Calculated properties

r²SCAN gives ReS2Se4Ta2 (space group P3m1) a reflectance at 589 nm of 28.16 %, a refractive index at 589 nm of 3.080, an extinction coefficient at 589 nm of 0.709, a refractive index at 193 nm of 2.140 and an extinction coefficient at 193 nm of 2.081.
mBEEF gives CePtPO (space group P4/nmm) a reflectance at 589 nm of 41.87 %, a refractive index at 589 nm of 1.195, an extinction coefficient at 589 nm of 1.845, a refractive index at 193 nm of 2.033 and an extinction coefficient at 193 nm of 1.522.
r²SCAN predicts that Co2Ga2IrMn2Pd (space group P-4m2) has a reflectance at 589 nm of 49.72 %, a refractive index at 193 nm of 1.683 and an extinction coefficient at 193 nm of 1.998.
LAK predicts that As4Ni2Pd2TiZr2 (space group Pm) (under biaxial strain of +3% in the (001) plane) has a reflectance at 589 nm of 49.95 %, a refractive index at 589 nm of 3.489, an extinction coefficient at 589 nm of 2.781, a refractive index at 193 nm of 1.828 and an extinction coefficient at 193 nm of 1.965.
LDA gives Au2Ni (space group Cmcm) a reflectance at 589 nm of 62.06 %, a refractive index at 589 nm of 2.513, an extinction coefficient at 589 nm of 3.762, a refractive index at 193 nm of 1.392 and an extinction coefficient at 193 nm of 1.692.
mTASK predicts that Fe2GaHf2Ir2Tl (space group P-4m2) has a reflectance at 589 nm of 51.05 %, a refractive index at 589 nm of 4.483, an extinction coefficient at 589 nm of 2.563, a refractive index at 193 nm of 1.902 and an extinction coefficient at 193 nm of 2.402.
r²SCAN predicts that Cu4S3 (space group I41/amd) has a reflectance at 589 nm of 29.45 %, a refractive index at 589 nm of 2.004, an extinction coefficient at 589 nm of 1.529, a refractive index at 193 nm of 1.623 and an extinction coefficient at 193 nm of 0.985.
SCAN gives Nb2Si2V (space group P4/mbm) a reflectance at 589 nm of 52.01 %, a refractive index at 589 nm of 3.252, an extinction coefficient at 589 nm of 3.005, a refractive index at 193 nm of 2.157 and an extinction coefficient at 193 nm of 2.319.
r²SCAN predicts that ZrTi3Co2Si2 (space group Pm) has a reflectance at 589 nm of 55.67 %, a refractive index at 589 nm of 3.428, an extinction coefficient at 589 nm of 3.365, a refractive index at 193 nm of 1.654 and an extinction coefficient at 193 nm of 2.007.
PBEsol predicts that AgBr2ClCs (space group I4/mmm) (remark: doubtful: two programs disagree under PBEsol) has a reflectance at 589 nm of 21.45 %.
PBEsol predicts that InPd (space group Pm-3m) (under biaxial strain of +2.4% in the (110) plane) has a reflectance at 589 nm of 51.60 %, a refractive index at 589 nm of 1.826, an extinction coefficient at 589 nm of 2.665 and an extinction coefficient at 193 nm of 2.196.
PBEsol gives C5MoSi2Ti2 (space group P3m1) a reflectance at 589 nm of 38.22 %, a refractive index at 589 nm of 3.679, an extinction coefficient at 589 nm of 1.389, a refractive index at 193 nm of 1.961 and an extinction coefficient at 193 nm of 2.089.
PBEsol gives In5S3Sb3 (space group Pmm2) (in the unit cell of In5As3S3) a reflectance at 589 nm of 36.23 %, a refractive index at 589 nm of 3.808, an extinction coefficient at 589 nm of 0.876, a refractive index at 193 nm of 1.121 and an extinction coefficient at 193 nm of 2.045.
HSE06 predicts that MgCd2Zn2O5 (space group I-4m2) (+1.6% biaxial strain in the (001) plane, other dimensions held) has a reflectance at 589 nm of 16.61 %, a refractive index at 589 nm of 2.352, an extinction coefficient at 589 nm of 0.218, a refractive index at 193 nm of 1.889 and an extinction coefficient at 193 nm of 0.447.
TPSS gives HfPd4Pt2Zr (space group P4/mmm) a reflectance at 589 nm of 62.71 %, a refractive index at 589 nm of 5.915, an extinction coefficient at 589 nm of 3.954, a refractive index at 193 nm of 1.159 and an extinction coefficient at 193 nm of 2.174.
r²SCAN gives GaMg4Sn5 (space group P4/mmm) (uniaxial strain ε = +1% along [110]) a reflectance at 589 nm of 71.57 %, a refractive index at 589 nm of 2.485, an extinction coefficient at 589 nm of 4.777, a refractive index at 193 nm of 0.236 and an extinction coefficient at 193 nm of 2.055.
r²SCAN predicts that Al4Nb2Zr (space group I4/mmm) has a reflectance at 589 nm of 50.46 %, a refractive index at 589 nm of 3.439, an extinction coefficient at 589 nm of 2.840, a refractive index at 193 nm of 1.863 and an extinction coefficient at 193 nm of 2.505.
PBEsol predicts that BCr2 (space group I4/mcm) (uniaxial strain ε = +2% along [001]) has a reflectance at 589 nm of 59.59 %, a refractive index at 589 nm of 3.693, a refractive index at 193 nm of 1.268 and an extinction coefficient at 193 nm of 2.370.
r²SCAN predicts that Al2As2Bi2GaIn (space group Cm) has a reflectance at 589 nm of 40.78 %, a refractive index at 589 nm of 4.278, an extinction coefficient at 589 nm of 1.019, a refractive index at 193 nm of 1.034 and an extinction coefficient at 193 nm of 2.372.
In the lab, unstrained Cr (Im-3m) shows a refractive index of 3.2112 (at 589.29 nm). PBEsol gives Cr (space group Im-3m) (+1% biaxial strain in the (001) plane, other dimensions held) a reflectance at 589 nm of 62.13 %, a refractive index at 589 nm of 4.365 and a refractive index at 193 nm of 1.411.
LDA predicts that Al7As8In (space group P-3m1) has a reflectance at 589 nm of 59.55 %, a refractive index at 589 nm of 3.513, an extinction coefficient at 589 nm of 3.791, a refractive index at 193 nm of 0.830 and an extinction coefficient at 193 nm of 2.759.
PBEsol predicts that CoPt2Ni3Si6 (space group P4mm) has a reflectance at 589 nm of 50.54 %, a refractive index at 589 nm of 3.527, an extinction coefficient at 589 nm of 2.833, a refractive index at 193 nm of 1.869 and an extinction coefficient at 193 nm of 2.519.
SG4 predicts that BiS3SbSe2Sn2 (space group Cm) has a reflectance at 589 nm of 55.12 %, a refractive index at 589 nm of 4.024, an extinction coefficient at 589 nm of 3.260, a refractive index at 193 nm of 1.115 and an extinction coefficient at 193 nm of 1.625.
PBEsol gives AcAgO6Te (space group P312) a reflectance at 589 nm of 24.58 %, a refractive index at 589 nm of 1.888, an extinction coefficient at 589 nm of 1.294, a refractive index at 193 nm of 2.110 and an extinction coefficient at 193 nm of 0.407.
OFR2 predicts that Mg3IrO6 (space group R-3) has a reflectance at 589 nm of 31.80 %, a refractive index at 589 nm of 1.461, an extinction coefficient at 589 nm of 1.585, a refractive index at 193 nm of 1.915 and an extinction coefficient at 193 nm of 1.338.
PBEsol gives Cu2InAlSe4 (space group Ama2) a reflectance at 589 nm of 29.85 %, a refractive index at 589 nm of 3.148, an extinction coefficient at 589 nm of 0.863, a refractive index at 193 nm of 1.854 and an extinction coefficient at 193 nm of 2.164.
As measured, unstrained CuInS2 (chalcopyrite, I-42d) has a refractive index of 2.6. PBEsol predicts that chalcopyrite CuInS2 (uniaxial strain ε = +1% along [100]) has a reflectance at 589 nm of 29.54 %, a refractive index at 589 nm of 2.951, an extinction coefficient at 589 nm of 1.068, a refractive index at 193 nm of 2.121 and an extinction coefficient at 193 nm of 1.826.
mBJ gives LiRuS3 (space group R-3) a reflectance at 589 nm of 36.94 %, a refractive index at 589 nm of 1.513, an extinction coefficient at 589 nm of 1.812, a refractive index at 193 nm of 1.230 and an extinction coefficient at 193 nm of 0.833.
PBEsol predicts that Ca2CoO3 (space group Immm) (in the unit cell of Ca2MnO3) has a reflectance at 589 nm of 21.92 %, a refractive index at 589 nm of 2.755, an extinction coefficient at 589 nm of 0.122, a refractive index at 193 nm of 1.956 and an extinction coefficient at 193 nm of 0.900.
PBEsol predicts that Co2GeMn (space group Fm-3m) (under biaxial strain of -1.6% in the (001) plane) has a reflectance at 589 nm of 58.46 %, a refractive index at 589 nm of 4.702, an extinction coefficient at 589 nm of 3.573, a refractive index at 193 nm of 1.892 and an extinction coefficient at 193 nm of 1.799.
HSE06+BSE predicts that MgTe (space group P42/mnm) (+1% [100] uniaxial strain, lateral dimensions fixed) has a reflectance at 589 nm of 21.61 % and a refractive index at 589 nm of 2.737.
TPSS predicts that B2Ir (space group Pmmn) (at 20 GPa) has a reflectance at 589 nm of 54.47 %, a refractive index at 589 nm of 2.144, an extinction coefficient at 589 nm of 2.992, a refractive index at 193 nm of 2.370 and an extinction coefficient at 193 nm of 1.764.